Simulation summary

HfCu2P2 in P-3m1, no. 164, neutral native Cu interstitial (Cu_{i}), 30-atom cell | DFT-r2SCAN | maximum host-atom displacement 0.106 Å
ZrHfGe2O8 in I-4, no. 82, neutral H interstitial defect (H_{i}), 24-atom cell | DFT-PBE | maximum host-atom displacement 0.270 Å
CrTiC2 in R-3m, no. 166, neutral N interstitial defect (N_{i}), 28-atom cell | DFT-PBEsol | maximum host-atom displacement 0.483 Å
Hf2CO in R-3m, no. 166, neutral native O interstitial (O_{i}), 28-atom cell | DFT-r2SCAN | maximum host-atom displacement 0.452 Å